Computed values

According to hybrid DFT (HSE06), hafnium chromium nitride (Hf₂CrN) (#164) has a formation energy of -0.74 eV/atom.
According to DFT (r2SCAN), L12 CrPt₃ (#221) has a net magnetic moment of 0.75 μB/atom. Experiment gives CrPt3 (Pm-3m) a saturation moment per atom of 0.545 μB (Cu3Au type, 0 K, ordered state).
At the PET-OMAD-S (machine-learned potential) level, LaIrAl6 (P4/mmm) shows an elastic constant C44 of 49.14 GPa, a Poisson's ratio (Hill average) of 0.284, a longitudinal speed of sound in a polycrystal of 5.166 km/s, a transverse speed of sound in a polycrystal of 2.838 km/s and an elastic Debye temperature of 352.3 K.
According to hybrid DFT (HSE06), Zr2PdAl3 (R-3m) has a density of states within about 0.2 eV of the Fermi level of 0.591 states/eV per atom, a shear modulus (Hill average) of 84.32 GPa, a Young's modulus (Hill average) of 209.2 GPa, an elastic constant C11 of 247.9 GPa, an elastic constant C12 of 60.55 GPa and an elastic constant C13 of 82.98 GPa.
At the r2SCAN+SOC level, intermetallic IrPtSn₄ (#123) ((001) in-plane biaxial strain of +1.6%, no out-of-plane cell relaxation) shows an energy relative to the unstrained cell of 8.452 meV/atom and a mean in-plane stress, positive in tension of 3.816 GPa.
At the hybrid DFT (HSE06) level, CaIn₂SiGe (#12) shows a density of states within about 0.2 eV of the Fermi level of 0.080 states/eV per atom.
According to DFT (PBEsol), KGaPH (#156) has a shear modulus (Hill average) of 26.35 GPa, a Young's modulus (Hill average) of 64.46 GPa, an elastic constant C11 of 106.1 GPa, an elastic constant C12 of 28.35 GPa and an elastic constant C13 of 19.49 GPa.
At the rSCAN level, scandium indium aluminum nitride (ScInAl₂N₄) (#115) (under biaxial strain of +2.4% in the (100) plane) shows an energy relative to the unstrained cell of 15.47 meV/atom and a mean in-plane stress, positive in tension of 8.250 GPa.
According to DFT-LDA, corundum-type V₂O₃ (under biaxial strain of -2.4% in the (101̄0) plane) has a net magnetic moment of 0.49 μB/atom.
At the DFT (r2SCAN) level, Hg₂Zn₃Se₄Te (#160) (under biaxial strain of +1% in the (0001) plane) shows a strain normal to the (0001) plane of -0.719 %.
At the DFT (PBEsol) level, magnesium cadmium beryllium selenide (Mg₂Cd₂BeSe₅) (#44) shows a lowest optical phonon at the zone centre (negative if imaginary) of 37.06 cm⁻¹, a mean electronic relative permittivity of 6.115 and a long-wavelength refractive index (mean over directions) of 2.473.
At the r2SCAN+rVV10 level, francium nickel hydride (FrNiH) (#63) shows a formation energy of 0.10 eV/atom.
At the DFT (PBEsol) level, Ba₂PbSnSe₃S (#6) shows a mean electron effective mass of 0.24 m_e.
At the MACE-MPA-0 (machine-learned potential) level, Ti₄AuAsC₂ (#187) shows a lowest optical phonon at the zone centre (negative if imaginary) of 63.55 cm⁻¹.
At the EV93 level, P₂O₃ (#43) shows a calculated smallest direct gap of 4.370 eV.
According to DFT (r2SCAN), Ge₂Sn₃Si₂C (#38) has a volume of 23.3 Å³/atom.